Calculated properties

1. Rb2PbMgF6 (Fm-3m, cubic): DFT-r2SCAN F 2p PDOS per atom integrated over occupied states 5.8, centre of gravity of the occupied F 2p states with respect to the top of the valence band -2.52 eV
2. Tl2Cr3Se6 (C2/m, monoclinic): DFT-r2SCAN ρλ along the worst axis 71.7 ×10⁻¹⁶ Ω m², current spin polarization 27 %
3. Tl2TeSe4 (C2/m, monoclinic): r2SCAN+rVV10 shifted to the HSE06 gap theoretical excess of the optical onset over the energy gap 0.20 eV, energy at which direct absorption first reaches 10 per micrometre 1.47 eV, direct optical absorption coefficient α at λ = 589 nm 25 per μm, ideal solar cell efficiency for a 0.5 μm thick absorber with direct absorption only 22.2 %
4. MnGe3Cl8 (P1, triclinic): r2SCAN+U+rVV10 shifted to the HSE06 gap energy at which direct absorption first reaches 1 per micrometre 3.86 eV, theoretical excess of the optical onset over the energy gap 0.00 eV, energy at which direct absorption first reaches 10 per micrometre 4.01 eV, direct optical absorption coefficient α at λ = 589 nm 0.00 per μm, ideal solar cell efficiency for a 0.5 μm thick absorber with direct absorption only 0.1 %